Calculated properties

Calculations on Mo2Co3Si4 [Imm2] with LDA yield a density of states within about 0.4 eV of the Fermi energy of 0.685 states/eV per atom. Calculations on a neutral vacant boron site in Zr2BTe [P63/mmc] (32-atom supercell) with PBEsol yield a density of states within about 0.4 eV of the Fermi energy of 0.444 states/eV per atom. With HSEsol, we obtain for neutral antisite scandium on the gallium sublattice in Sc3Co2Ga [P4/mmm] (24-atom supercell) a density of states within about 0.4 eV of the Fermi energy of 0.368 states/eV per atom, a near-EF spin polarization of 40.91 % and a highest spin magnetic moment among all atomic sites of 1.479 μ_B. Calculations on a neutral Au-on-Sb antisite (site 3 of 3) in Au5Sb3 [Pmm2] (32-atom cell) with PBEsol (remark: doubtful) yield a density of states within about 0.4 eV of the Fermi energy of 0.352 states/eV per atom. Calculations on a neutral Ga-on-Pd antisite in YRh2PdGa4 [R-3m] (32-atom cell) with HSE06 yield a density of states within about 0.4 eV of the Fermi energy of 0.353 states/eV per atom. Calculations on a selenium-for-antimony substitution in GaAl3N2Sb2 [Cmm2] (site fraction 1/8) with HSE06 yield a density of states within about 0.4 eV of the Fermi energy of 0.154 states/eV per atom. Calculations on a copper-for-zinc substitution in CoPtZn2 [Fm-3m] (site fraction 1/16) with HISS yield a density of states within about 0.4 eV of the Fermi energy of 0.240 states/eV per atom. Calculations on Ta7NbN4 [P3m1] with HSE06 yield a density of states within about 0.4 eV of the Fermi energy of 0.350 states/eV per atom.